* Si(110), with one H on each top Si atom, etch step (*Si)(*SiH)2SiCl + H2O(g) → (*Si)(*SiH)SiCl(OH) + *SiH2 (H2O breaking the Si-Si chain bond), 1.25 nm² cell: rev-vdW-DF2//r2SCAN+rVV10 (remark: r2SCAN+rVV10 missed its lab check on barriers) activation barrier relative to the adsorbed reactants 2.33 eV, transition-state energy relative to the separated reactants 2.15 eV, reverse barrier 1.56 eV
* α-cristobalite SiO2(101) with single silanols (one OH per surface Si) at 4.9 per nm², reaction O-MoCl4* + HCOOH → O-MoCl3(O2CH)* + HCl (co-reactant's ligand exchange; following O-H* + MoCl5 → O-MoCl4* + HCl; the grafted Mo is bonded to one O of the surface), 1.63 nm² slab cell: rev-vdW-DF2//r2SCAN+rVV10 (remark: r2SCAN+rVV10 missed its lab check on barriers; a lower path may exist) activation barrier relative to the adsorbed state 0.82 eV, transition-state energy relative to the separated reactants 0.05 eV, ΔE‡_rev (adsorbed products) 0.19 eV